Calculated properties

crystal	system	theory	remark	result
gas-phase dissociation BH(NMe2)2 → B(NMe2)2 + H	-	r2SCAN-D4//ωB97X-D3(BJ)	not checked against measurements	BDE(0 K) 4.27 eV
wz-Al0.75Sc0.25N with a cation-site Y concentration of 16.7%	(0001) film, εxx = εyy = +1%, single SQS cell (Al28Sc12Y8N48), single ferroelectric domain	r2SCAN+rVV10	this method missed its lab check	effective piezoelectric coefficient d33,f of a clamped film along the film normal 15.52 pm/V
bare Cu(111)	Cl atom (bonded to P; one of 3 alike) of intact adsorbed PCl3, coverage 1.14 per nm²	r2SCAN+rVV10	at best metastable, as a reacted form is lower	chlorine–phosphorus bond length 2.06 angstrom; perpendicular height above the outermost heavy atom of the adsorbate-free substrate 3.2 angstrom
layered hexagonal phase of AlN with a boron cation fraction of 20.8%, constrained to stay flat	stress-free, Al38B10N48 SQS supercell, one configuration	HSE06 on r2SCAN+rVV10 geometries	not checked against measurements	VBM position with the wurtzite VBM as zero, anion-aligned 0.98 eV; conduction band minimum relative to that of the wurtzite phase, anion-aligned -0.29 eV
anatase polymorph of TiO2 with 1 Be and 1 W incorporated substitutionally at Ti sites for every 8 formula units	most stable configuration found, fully relaxed cell, P1 symmetry	r2SCAN+rVV10	not checked against measurements	Be-site ECoN 3; maximum Be displacement from the ideal position 0.87 angstrom; mean tungsten–ligand distance 1.901 angstrom; shortest nearest-neighbour bond length at W sites 1.819 angstrom; W-site ECoN 5.7; maximum W displacement from the ideal position 0.07 angstrom
a-InGaZnO (In:Ga:Zn = 2:1:3)	Zn atom (bonded to 4 O; 3.55 Å from the defect) at an O vacancy holding one H (charge -1; as H on metal; the missing O was bonded to 1 In, 2 Ga and 1 Zn; nearest metals Ga at 1.3 Å, In at 1.7 Å, Zn at 2.7 Å, Ga at 3.1 Å and Zn at 3.3 Å)	HSE06 on r2SCAN geometries	such values missed their lab check; a learned potential made the glass; metals trap two of the electrons, and in HSE06 such forms are almost never as stable as charge +1; the sign means little, as η is near 1	nuclear quadrupole coupling constant C_Q of ⁶⁷Zn 12.8 MHz
SiO2 (amorphous, densified)	one HF molecule, diffusion bottleneck of a single cell, in an Si10O10 ring, centered 2.1 Å from the closest atom of the guest-free glass, closest contact d(H–O) = 1.61 Å	r2SCAN+rVV10	not checked against measurements; the glass is a bond-switching model	permeation barrier (highest point on the lowest-barrier path through the glass, relative to the free gas) 0.25 eV; percolation barrier for diffusion through the glass, measured from the deepest site 0.77 eV; change in the permeation barrier due to zero-point motion 0.08 eV
gas-phase reaction MoHCl3(NCMe)2 → MoCl2(NCMe)2 + HCl	NCMe: acetonitrile	r2SCAN-D4//PBE0-D3(BJ)	not checked against measurements; the products need a change of spin	HTS − H_reactants at 298 K, single step 129.6 kJ mol⁻¹
Cl-elimination step SiClN(C(CH3)(NCH3))(CH3)(ad) → SiN(C(CH3)(NCH3))(CH3)(ad) + Cl(ad) on the Ru/Si termination of CsCl-structure RuSi(110)	-	optB88-vdW//rev-vdW-DF2	not checked against measurements	energy change of the surface reaction, each species adsorbed on its own 0.96 eV
adlayer of PhMe on Mo(110)	lateral cell area: 1.75 nm²	r2SCAN+rVV10//rev-vdW-DF2	not checked against measurements; a forced packing, past saturation	average adsorption energy per adsorbate at a coverage of 2.9 nm⁻² (negative if bound) -2.09 eV
the gas-phase dissociative electron attachment e⁻ + SiMe3(O2CH) → SiMe3⁻ + O2CH	-	B2GP-PLYP-D3(BJ)//ωB97X-D3(BJ)	not checked against measurements	thermodynamic energy threshold E_thr at 0 K 4.73 eV
a-InGaZnO (In:Ga:Zn = 1:1:2)	Zn atom (bonded to 4 O; 1.75 Å from the defect) at an O vacancy (charge +2; the missing O was bonded to 1 In, 1 Ga and 2 Zn; nearest metals Zn at 1.7 Å, In at 2.3 Å, Ga at 2.5 Å, Zn at 3.1 Å and Zn at 3.3 Å)	r2SCAN	not checked against measurements; a learned potential made the glass; includes a lasting rearrangement of the glass; without the cell's charged background, about 0.2 eV higher per unit of positive charge; with the core hole its sign may differ	initial-state zinc 1s core-electron binding energy minus its mean value in the film without defects 0.15 eV; ΔEB(Zn 1s, initial state) with respect to the same site in the defect-free cell 0.35 eV